| compound | case | functional | remark | result |
|---|---|---|---|---|
| regular O atom near the a-Al2O3/a-InGa3Zn2O8 interface | 6.3 Å into the amorphous InGa3Zn2O8 from interface 1, total charge +1, reaction: O-H → H on another O, sought towards the channel's middle | r2SCAN + transition-state theory with a kT/h prefactor | one path at one site in one model; not checked against measurements | log10 kf (kf in s⁻¹, ZPE-corrected) at 125 °C 5.4; log10 kf (kf in s⁻¹, ZPE-corrected) at 400 °C 8.7; decadic logarithm of the ZPVE-corrected rate constant of the reverse reaction in s⁻¹ at 125 °C 7.7; decadic logarithm of the ZPVE-corrected rate constant of the reverse reaction in s⁻¹ at 400 °C 10.1 |
| an O vacancy near the interface of amorphous HfO2 on monolayer WSe2 | 2.0 Å into the amorphous HfO2 from interface 1, total charge +2, reaction: H in the O vacancy + H on a nearby anion → the vacancy + H2 | HSE06+D3(BJ) + transition-state theory with a kT/h prefactor | one path at one site in one model; an end point may not be fully relaxed; the reactants have a lower arrangement; not checked against measurements | log10 kf (kf in s⁻¹, ZPE-corrected) at 125 °C 1.8; log10 kf (kf in s⁻¹, ZPE-corrected) at 400 °C 6.6 |
| normal Ga-O bond near the interface of a-HfO2 on a-InGaZn4O7 | 2.1 Å into the amorphous InGaZn4O7 from interface 1, total charge 0, reaction: Ga-O + H2 → Ga-H + H-O | r2SCAN + transition-state theory with a kT/h prefactor | one path at one site in one model; not checked against measurements | log10 kf (kf in s⁻¹, ZPE-corrected) at 125 °C 10.5; log10 kf (kf in s⁻¹, ZPE-corrected) at 400 °C 11.7 |
| Si dangling bond backed by two O and one Si near the SiO2/Si(001) interface (model 2) | 0.9 Å into the amorphous SiO2 from interface 1, total charge 0, reaction: Si-H + H2O → Si-OH + H2 | r2SCAN+rVV10 + transition-state theory with a kT/h prefactor | one path at one site in one model; not checked against measurements | log10 kf (kf in s⁻¹, ZPE-corrected) at 125 °C -3.5; log10 kf (kf in s⁻¹, ZPE-corrected) at 400 °C 3.4 |
| regular Si–O bond near the a-SiO2/a-InGaZnO4 interface (model 2) | 2.1 Å into the amorphous SiO2 from interface 1, total charge 0, reaction: Si-O + HF → Si-F + H-O | r2SCAN + transition-state theory with a kT/h prefactor | one path at one site in one model; may include a change elsewhere in the stack; not checked against measurements | log10 kf (kf in s⁻¹, ZPE-corrected) at 125 °C -11.0; log10 kf (kf in s⁻¹, ZPE-corrected) at 400 °C -1.0; decadic logarithm of the ZPVE-corrected rate constant of the reverse reaction in s⁻¹ at 125 °C 3.6; decadic logarithm of the ZPVE-corrected rate constant of the reverse reaction in s⁻¹ at 400 °C 7.6 |
| •N=Si2 center near the interface of Si3N4 on Si(001) | 0.1 Å into the Si from interface 2, total charge 0, reaction: N-H → bare N + H in a nearby bond | r2SCAN + transition-state theory with a kT/h prefactor | one path at one site in one model; not checked against measurements | log10 kf (kf in s⁻¹, ZPE-corrected) at 125 °C -17.4; log10 kf (kf in s⁻¹, ZPE-corrected) at 400 °C -4.8; decadic logarithm of the ZPVE-corrected rate constant of the reverse reaction in s⁻¹ at 125 °C 1.9; decadic logarithm of the ZPVE-corrected rate constant of the reverse reaction in s⁻¹ at 400 °C 6.6 |
| a C dangling bond (backed by three Si) near the interface of SiO2 on the polar faces of 4H-SiC | 0.8 Å into the 4H-SiC from interface 2, the C face, (000-1), of 4H-SiC against SiO2, total charge 0, reaction: C-H + HF → C-F + H2 | HISS + transition-state theory with a kT/h prefactor | one path at one site in one model; more than one step, with one saddle converged; not checked against measurements | log10 kf (kf in s⁻¹, ZPE-corrected) at 125 °C -56.9; log10 kf (kf in s⁻¹, ZPE-corrected) at 400 °C -28.1; decadic logarithm of the ZPVE-corrected rate constant of the reverse reaction in s⁻¹ at 125 °C -31.1; decadic logarithm of the ZPVE-corrected rate constant of the reverse reaction in s⁻¹ at 400 °C -12.9 |
| a Si dangling bond (backed by three Si) near the interface of Si2N2O on Si(001) | 1.0 Å into the Si from interface 2, total charge +1, reaction: Si-H + H on an anion → bare Si + H2 | HSE06 + transition-state theory with a kT/h prefactor | one path at one site in one model; the H2 is bound to the site; this method missed its lab check | log10 kf (kf in s⁻¹, ZPE-corrected) at 125 °C 4.5; log10 kf (kf in s⁻¹, ZPE-corrected) at 400 °C 8.2 |
| O vacancy near the interface of SiO2 on Si0.75Ge0.25(001) strained to Si | 5.7 Å into the amorphous SiO2 from interface 1, total charge 0, reaction: Si-Si + H2 → Si-H + H-Si | HISS + transition-state theory with a kT/h prefactor | one path at one site in one model; not checked against measurements | log10 kf (kf in s⁻¹, ZPE-corrected) at 125 °C -9.5; log10 kf (kf in s⁻¹, ZPE-corrected) at 400 °C -0.1; decadic logarithm of the ZPVE-corrected rate constant of the reverse reaction in s⁻¹ at 125 °C -36.3; decadic logarithm of the ZPVE-corrected rate constant of the reverse reaction in s⁻¹ at 400 °C -16.0 |
| a Si dangling bond (backed by three N) near the interface of Si3N4 on the polar faces of GaN | 1.0 Å into the amorphous Si3N4 from interface 2, the N face, (000-1), of GaN against Si3N4, total charge 0, reaction: Si-H + HF → Si-F + H2 | r2SCAN + transition-state theory with a kT/h prefactor | one path at one site in one model; not checked against measurements | log10 kf (kf in s⁻¹, ZPE-corrected) at 125 °C -10.8; log10 kf (kf in s⁻¹, ZPE-corrected) at 400 °C -0.9; decadic logarithm of the ZPVE-corrected rate constant of the reverse reaction in s⁻¹ at 125 °C -9.2; decadic logarithm of the ZPVE-corrected rate constant of the reverse reaction in s⁻¹ at 400 °C 0.1 |
| normally bonded O atom near the interface of amorphous Al2O3 on bixbyite In2O3(001) | 1.9 Å into the amorphous Al2O3 from interface 2, total charge +1, reaction: O-H → H on another O, sought towards the channel's middle | HISS + transition-state theory with a kT/h prefactor | one path at one site in one model; not checked against measurements | log10 kf (kf in s⁻¹, ZPE-corrected) at 125 °C 9.2; log10 kf (kf in s⁻¹, ZPE-corrected) at 400 °C 10.9; decadic logarithm of the ZPVE-corrected rate constant of the reverse reaction in s⁻¹ at 125 °C 3.3; decadic logarithm of the ZPVE-corrected rate constant of the reverse reaction in s⁻¹ at 400 °C 7.5 |
| V_O defect in the interface region of a-Al2O3 on a-InGaZn4O7 | 0.2 Å into the amorphous InGaZn4O7 from interface 2, total charge +2, reaction: H in the O vacancy + H on a nearby anion → the vacancy + H2 | r2SCAN + transition-state theory with a kT/h prefactor | one path at one site in one model; not checked against measurements | log10 kf (kf in s⁻¹, ZPE-corrected) at 125 °C 5.1; log10 kf (kf in s⁻¹, ZPE-corrected) at 400 °C 8.5; decadic logarithm of the ZPVE-corrected rate constant of the reverse reaction in s⁻¹ at 125 °C 1.9; decadic logarithm of the ZPVE-corrected rate constant of the reverse reaction in s⁻¹ at 400 °C 6.6 |
| V_O near the Si4O5N2/Si(001) interface | 1.9 Å into the amorphous Si4O5N2 from interface 1, total charge 0, reaction: among the atoms of Si-Si + H2O, a step that breaks Si-Si and O-H and forms Si-H and Si-H | r2SCAN+rVV10 + transition-state theory with a kT/h prefactor | one path at one site in one model; a more direct path may be much lower; not checked against measurements | log10 kf (kf in s⁻¹, ZPE-corrected) at 125 °C 4.4; log10 kf (kf in s⁻¹, ZPE-corrected) at 400 °C 8.1; decadic logarithm of the ZPVE-corrected rate constant of the reverse reaction in s⁻¹ at 125 °C 5.3; decadic logarithm of the ZPVE-corrected rate constant of the reverse reaction in s⁻¹ at 400 °C 8.7 |
| near-interface Si dangling bond (two Si neighbors and one O neighbor) in the HfO2/nitrided SiO2 gate stack on Si(001) | 0.4 Å into the Si from interface 1, the upper (001) face of Si against SiO2, total charge 0, reaction: Si• + H2 → Si-H + H | r2SCAN+rVV10 + transition-state theory with a kT/h prefactor | one path at one site in one model; the released atom ends up bonded, not free; the same calculation in HSE06 missed its lab check | log10 kf (kf in s⁻¹, ZPE-corrected) at 125 °C 3.9; log10 kf (kf in s⁻¹, ZPE-corrected) at 400 °C 7.8 |
| an As dangling bond (backed by one Al, one Ga and one In) near the interface of Al2O3 on As-terminated In0.5Ga0.5As(001) | 1.1 Å into the In0.5Ga0.5As from interface 1, the upper As-terminated (001) face of In0.5Ga0.5As against Al2O3, total charge -1, reaction: As-H + H in a bond of the channel → bare As + H2 | r2SCAN + transition-state theory with a kT/h prefactor | one path at one site in one model; the bonds that change differ from those named; the H2 is bound to the site; not checked against measurements | log10 kf (kf in s⁻¹, ZPE-corrected) at 125 °C -3.1; log10 kf (kf in s⁻¹, ZPE-corrected) at 400 °C 3.7 |
| a Ge dangling bond (backed by three O) near the interface of GeO2 on Ge(111) | 5.9 Å into the amorphous GeO2 from interface 2, total charge 0, reaction: Ge• + H2 → Ge-H + H | r2SCAN + transition-state theory with a kT/h prefactor | one path at one site in one model; not checked against measurements | log10 kf (kf in s⁻¹, ZPE-corrected) at 125 °C 0.4; log10 kf (kf in s⁻¹, ZPE-corrected) at 400 °C 5.8 |
| Ge2Si≡Si• center near the interface of HfO2/SiO2 with Si0.75Ge0.25(001) coherently strained to Si | 0.6 Å into the Si0.75Ge0.25 from interface 4, the lower (001) face of Si0.75Ge0.25 against SiO2, total charge +1, reaction: Si-H + H in a bond of the channel → bare Si + H2 | HSE06 + transition-state theory with a kT/h prefactor | one path at one site in one model; an end point may not be fully relaxed; this method missed its lab check | log10 kf (kf in s⁻¹, ZPE-corrected) at 125 °C 4.2; log10 kf (kf in s⁻¹, ZPE-corrected) at 400 °C 8.0 |
| regular Hf-O bond near the interface of orthorhombic Hf0.5Zr0.5O2(100) on amorphous SiO2 | 0.2 Å into the orthorhombic Hf0.5Zr0.5O2 from interface 1, total charge 0, reaction: Hf-O + H2 → Hf-H + H-O | RPBE + transition-state theory with a kT/h prefactor | one path at one site in one model; not checked against measurements | log10 kf (kf in s⁻¹, ZPE-corrected) at 125 °C -21.2; log10 kf (kf in s⁻¹, ZPE-corrected) at 400 °C -7.0; decadic logarithm of the ZPVE-corrected rate constant of the reverse reaction in s⁻¹ at 125 °C -13.8; decadic logarithm of the ZPVE-corrected rate constant of the reverse reaction in s⁻¹ at 400 °C -2.7 |
| near-interface N dangling bond back-bonded to two Si for Si3N4 on polar Al0.25Ga0.75N faces | 1.8 Å into the amorphous Si3N4 from interface 2, the N face, (000-1), of Al0.25Ga0.75N against Si3N4, total charge 0, reaction: among the atoms of N• + H2, a step that breaks N-H and N-H and forms N-Si, N-H and Si-H | r2SCAN + transition-state theory with a kT/h prefactor | one path at one site in one model; a more direct path may be much lower; not checked against measurements | log10 kf (kf in s⁻¹, ZPE-corrected) at 125 °C -12.1; log10 kf (kf in s⁻¹, ZPE-corrected) at 400 °C -1.7 |
| regular Ga-O bond near the interface of Al2O3 on Ga-terminated GaAs(001) | 0.6 Å into the amorphous Al2O3 from interface 1, the upper cation-terminated (001) face of GaAs against Al2O3, total charge 0, reaction: Ga-O + H2 → Ga-H + H-O | r2SCAN+rVV10 + transition-state theory with a kT/h prefactor | one path at one site in one model; not checked against measurements | log10 kf (kf in s⁻¹, ZPE-corrected) at 125 °C 1.2; log10 kf (kf in s⁻¹, ZPE-corrected) at 400 °C 6.2; decadic logarithm of the ZPVE-corrected rate constant of the reverse reaction in s⁻¹ at 125 °C 9.0; decadic logarithm of the ZPVE-corrected rate constant of the reverse reaction in s⁻¹ at 400 °C 10.8 |
| oxygen vacancy close to the interface between amorphous Al2O3 and (-201) β-Ga2O3 | 0.7 Å into the amorphous Al2O3 from interface 2, total charge +1, reaction: H in the O vacancy → the vacancy + H on a nearby anion | r2SCAN + transition-state theory with a kT/h prefactor | one path at one site in one model; not checked against measurements | log10 kf (kf in s⁻¹, ZPE-corrected) at 125 °C -18.2; log10 kf (kf in s⁻¹, ZPE-corrected) at 400 °C -5.3 |
| near-interface Si dangling bond with Si-Ge, Si-O and Si-Si back bonds in the stack of SiO2 on Si0.5Ge0.5(001) biaxially strained to match Si | 0.7 Å into the Si0.5Ge0.5 from interface 2, total charge 0, reaction: Si• + H2 → Si-H + H | RPBE + transition-state theory with a kT/h prefactor | one path at one site in one model; the released atom ends up bonded, not free; the same calculation in HSE06 missed its lab check | log10 kf (kf in s⁻¹, ZPE-corrected) at 125 °C 10.3; log10 kf (kf in s⁻¹, ZPE-corrected) at 400 °C 11.6 |
| V_O defect in the interface region of a-HfO2 on a-SiO2 | 2.0 Å into the amorphous HfO2 from interface 1, total charge +1, reaction: H in the O vacancy → the vacancy + H on a nearby anion | HSE06 + transition-state theory with a kT/h prefactor | one path at one site in one model; not checked against measurements | log10 kf (kf in s⁻¹, ZPE-corrected) at 125 °C -22.5; log10 kf (kf in s⁻¹, ZPE-corrected) at 400 °C -7.8 |
| Si_2O≡Si dangling bond near the Si(001)/HfO2 interface | 0.6 Å into the Si from interface 2, the lower (001) face of Si against HfO2, total charge +1, reaction: Si-H + H on an anion → bare Si + H2 | r2SCAN + transition-state theory with a kT/h prefactor | one path at one site in one model; the reactants have a lower arrangement; the same calculation in HSE06 missed its lab check | log10 kf (kf in s⁻¹, ZPE-corrected) at 125 °C -4.4; log10 kf (kf in s⁻¹, ZPE-corrected) at 400 °C 2.9 |